First-principles data

At the rev-vdW-DF2 level, the band of the O-H stretch of hydrogen-bonded OH bonded to Si (one mode per cell) at the reacting site after the step Zr-O-H* + HfCl4 → Zr-O-HfCl3* + HCl (earlier: ZrCl4 binds at O-H and loses Cl as HCl, then H2O replaces the grafted group's Cl with OH, releasing HCl (three times)) on Q³ α-cristobalite SiO2(101) surface (4.9 SiOH nm⁻²) (1.6 nm² cell) (remark: the product may have lower forms) shows a mean length of the bonds involved in the stretch of 0.985 Å.